Li$_{4}$NiN$_{2}$ (Immm) was studied in r2SCAN+rVV10 (remark: not the ground state), where its formation energy equals -0.41 eV/atom.
Within SevenNet-0 (machine-learned potential), Hf$_{2}$Rh (I4/mmm) is found to have an elastic constant C44 of 14.05 GPa, a Poisson's ratio (Hill average) of 0.434, a longitudinal speed of sound in a polycrystal of 3.721 km/s, a transverse speed of sound in a polycrystal of 1.270 km/s and an elastic Debye temperature of 161.3 K. In the lab, Hf2Rh (Ti2Ni type, Fd-3m) shows a Debye temperature of 176 K (calorimetric, as-cast, low-temperature specific heat).
Within DFT (LDA), Ba$_{2}$IrCuO$_{6}$ (Fm$\bar{3}$m) is found to have a calculated band gap of 0.00 eV.
Within PBEsol+SOC, Ba2Ni3Sb2O2 (I4/mmm) is found to have a density of states within about 0.2 eV of the Fermi level of 0.662 states/eV per atom and a largest orbital moment on one atom, in size of 0.106 μB.
Within DFT-PBEsol, HfZr$_{3}$Co$_{4}$Pt$_{4}$In$_{4}$ (P$\bar{4}$3m) (tetrahedral magnetic structure) is found to have a mean distance to the nearest neighbour of 2.766 Å.
Within DFT (r2SCAN), Hf$_{2}$CS MAX phase ((0001)-plane biaxial strain: -2%) is found to have a volume of 14.4 Å³/atom.
Y$_{3}$Se$_{2}$S$_{2}$ (C2/m) was studied in MACE-MPA-0 (machine-learned potential), where its shear modulus (Hill average) equals 21.34 GPa, its Young's modulus (Hill average) equals 56.20 GPa, its Poisson's ratio (Hill average) equals 0.317, its longitudinal speed of sound in a polycrystal equals 4.315 km/s, its transverse speed of sound in a polycrystal equals 2.234 km/s and its elastic Debye temperature equals 247.8 K.
Within OFR2, Nb$_{5}$W$_{4}$ (P$\bar{3}$m1) is found to have a density of states within about 0.2 eV of the Fermi level of 0.715 states/eV per atom.
Within DFT-PBEsol, PdTaF$_{6}$ (Fm$\bar{3}$m) (under 2 GPa pressure) (remark: doubtful: the average over energy may be far from the value at the Fermi level itself, and can even change the other way) is found to have a density of states within about 0.2 eV of the Fermi level of 0.965 states/eV per atom.
Pb$_{2}$CSn (Ama2) was studied in DFT (r2SCAN), where its formation energy equals 0.71 eV/atom.
Within DFT-PBEsol, NaSrPbNbO$_{6}$ (F$\bar{4}$3m) is found to have a volume of 13.7 Å³/atom.
Ag$_{2}$ZnSiSSe$_{3}$ (Cm) was studied in MACE-MPA-0 (machine-learned potential), where its bulk modulus equals 49 GPa.
Fe$_{2}$Co$_{5}$Ni$_{5}$ (C2/m) was studied in BEEF-vdW, where its magnetic moment equals 1.37 μB/atom.
RuNi$_{3}$Al$_{4}$ (P4/mmm) was studied in DFT (r2SCAN), where its volume equals 12.1 Å³/atom.
Within hybrid DFT (HSE06), CsCN (caesium cyanide) (Pmmn) is found to have a calculated band gap of 6.48 eV.
Ba3ScFe2O9 (P-3m1) was studied in DFT (r2SCAN), where its magnetic moment equals 0.47 μB/atom.
HfPd$_{8}$ (I4/mmm) (ε = +3% along [001], all other strain components zero) was studied in DFT (r2SCAN), where its mean distance to the nearest neighbour equals 2.770 Å, its shortest distance from Pd to its first shell of neighbours equals 2.765 Å and its longest distance from Pd to its first shell of neighbours equals 2.852 Å.
Within DFT (r2SCAN), Hf$_{9}$Ni$_{11}$ (I4/m) (under 4 GPa pressure) is found to have a calculated band gap of 0.00 eV.
Within DFT-PBEsol, Hg2Be3S4Se (I-4m2) is found to have an elastic constant C13 of 62.79 GPa, an elastic constant C33 of 122.3 GPa, an elastic constant C44 of 44.28 GPa, a Poisson's ratio (Hill average) of 0.302, a longitudinal speed of sound in a polycrystal of 4.675 km/s and a transverse speed of sound in a polycrystal of 2.489 km/s.
Ag$_{2}$HgPbS$_{2}$Te$_{2}$ (Aem2) was studied in MS0, where its formation energy equals -0.10 eV/atom.
LaCoSb (I4$_{1}$md) was studied in OFR2, where its volume equals 23.1 Å³/atom.
C$_{8}$H$_{10}$ (P2$_{1}$/c) (under 4 GPa pressure) was studied in HSE06+BSE, where its binding energy of the lowest direct exciton equals 1.353 eV and its refractive index at 589 nm with excitons equals 1.923.
Sn$_{4}$HfZr$_{3}$S$_{12}$ (Pm) was studied in hybrid DFT (HSE06), where its calculated band gap equals 1.72 eV.
Within rev-vdW-DF2, Li$_{2}$TeBr$_{6}$ (R$\bar{3}$) is found to have an elastic constant C13 of 6.76 GPa, an elastic constant C33 of 21.94 GPa, an elastic constant C44 of 5.77 GPa and a Poisson's ratio (Hill average) of 0.254.